With binary-encounter-Bethe (BEB) theory on Hartree-Fock orbitals with an ωB97M-V threshold, we obtain for gaseous Si(OMe)(OEt) (name: ethoxo(methoxo)silicon) (remark: not checked against measurements) a 10 eV total electron ionisation (EI) cross-section of 0.169 Å², a 12 eV total electron ionisation (EI) cross-section of 0.578 Å², a 15 eV total electron ionisation (EI) cross-section of 1.68 Å², a 20 eV total electron ionisation (EI) cross-section of 4.38 Å², a 30 eV total electron ionisation (EI) cross-section of 8.81 Å² and a 50 eV total electron ionisation (EI) cross-section of 12.7 Å².

Calculations on the fourth transition state in the aqueous cleavage of the Si-N bond of Si(NH2)2F-NHSiH3 (a cluster model of silicon nitride) by F⁻ (6 further explicit waters, etchant at 1 mol/L, associative path; at this point: 2 H transfers) with B3LYP-D4/C-PCM yield an interatomic distance r(Si-N) for the bond to the departing group of 1.735 angstrom and a magnitude of the imaginary vibrational frequency of 962 cm^-1.

Calculations on zb-Zn$_{0.67}$Mg$_{0.33}$O:Ti with Ti on 2.08% of cation sites and compensating cation vacancies on 2.08% (stress-free, one quasi-random Zn30Mg16TiO48 cell) with r2SCAN+rVV10 (remark: the same calculation in HSE06 missed its lab check) yield a computed energy gap (counting any defect levels) of 1.7 eV.

Calculations on gaseous InMe3 (name: trimethylindium (TMIn)) with ωB97X-D3(BJ) yield a zero-point energy of 2.881 eV.

With HSE06, we obtain for InNiY (P$\bar{6}$2m, no. 189) (r2SCAN structure) a G/A (ballistic) across (0001) of 0.618 ×10¹⁵ S/m², a G/A (ballistic) across (10$\bar{1}$0) of 0.406 ×10¹⁵ S/m², a G/A (ballistic) across (11$\bar{2}$0) of 0.405 ×10¹⁵ S/m² and a G/A (ballistic) across (10$\bar{1}$1) of 0.640 ×10¹⁵ S/m².

Calculations on the 17 O atoms (those within 4 Å of the defect) at an O vacancy holding one H (charge -1; as H on metal; the missing O was bonded to 1 In, 1 Ga and 1 Zn; nearest metals In at 1.5 Å, Ga at 1.6 Å, Ga at 2.6 Å, Ga at 3.5 Å and Ga at 3.6 Å) in amorphous InGaZnO$_4$ (a-InGaZnO$_4$) with r2SCAN (remark: not checked against measurements; a learned potential made the glass; the structure isn't a minimum in HSE06; metals trap two of the electrons, and in HSE06 such forms are almost never as stable as charge +1; without the cell's charged background, about 0.2 eV higher per unit of positive charge) yield an average initial-state O 1s BE shift vs. the same atoms in the defect-free cell of -0.21 eV.

Calculations on a Cl atom (in Cl3Mo; bonded to Mo, and to Ru of the surface; Cl-Mo 2.48 Å, Cl-surface Ru 2.52 Å) of the adsorbed product of the step MoCl4* → MoCl3* + Cl* (earlier: MoCl5 dissociates at its bond to Cl) on clean Ru(0001) surface (coverage 0.99 per nm²) with RPBE ΔSCF on r2SCAN+rVV10 geometries (remark: not checked against measurements; the product may have lower forms) yield a Cl 2p3/2 BE shift (after adding the work function of the surface without adsorbates, reference: Cl attached to H in HCl vapor) of -4.10 eV.

With rev-vdW-DF2, we obtain for Si-terminated C54-TiSi$_2$(111) with an adlayer of C$_6$H$_6$ (1.82 nm² cell) (remark: not checked against measurements; at best metastable in rev-vdW-DF2; a forced packing, past saturation; lies above a mixture of thinner and denser layers in rev-vdW-DF2) an E$_{ads}$ per adsorbate at 3.9 nm⁻² (average, negative = bound) of 0.82 eV.

Calculations on a pseudomorphic Cu film on Pd(111) (2 monolayers) with r2SCAN+rVV10 (remark: the program warned about an electronic state; the slab's magnetism may be an artefact) yield a work function, φ of 4.54 eV, a shortest interfacial bond length to substrate Pd of 2.60 angstrom, a q$_{Bader}$ per atom (first layer) of 0.15 e, an unsigned Hirshfeld spin moment per atom in the outermost layer of 0.00 μB and a surface-layer d-band centre with respect to the Fermi level of -2.29 eV.

With r2SCAN, we obtain for the vacancy-mediated jump of one Nb solute atom into an adjacent vacant W site in W (wolfram) (Im$\bar{3}$m, no. 229) (2.74 Å jump with fractional vector 0.5, 0.5, 0.5) (remark: not checked against measurements) a migration barrier of 1.56 eV.

Calculations on interstitial C at the coincidence interface of tetragonal MoSi2(110) with Ru(0001) (one solute atom per 1.24 nm², matched at 7:19 surface cells, rotated by 4.2°, Ru strained by 1.6% and 1.3%) with r2SCAN (remark: this method missed its lab check; an idealized interface, with no sites tried inside the Ru; the conductor would break within itself first) yield a change in Griffith work of interfacial separation per solute atom (Rice-Wang, negative if embrittling), solute on the MoSi$_2$ fracture surface of -0.64 eV and a segregation-induced change in W$_{sep}$ per unit area (solute staying on the MoSi$_2$ fracture surface) of -0.08 J/m².

Calculations on an O atom (bonded to 3 In; 3.14 Å from the defect) at an O vacancy holding two H (charge +2; as one H on metal and a hydroxyl; the missing O was bonded to 3 In and 1 Ga; nearest metals In at 2.2 Å, In at 2.2 Å, In at 2.3 Å, Ga at 2.4 Å and In at 3.1 Å) in a-InGaZnO (In:Ga:Zn = 4:1:1) with r2SCAN (remark: such values missed their lab check; a learned potential made the glass) yield a ¹⁷O quadrupole coupling C_Q (eQV_zz/h) of 5.45 MHz and an asymmetry parameter η of the electric field gradient tensor of 0.39.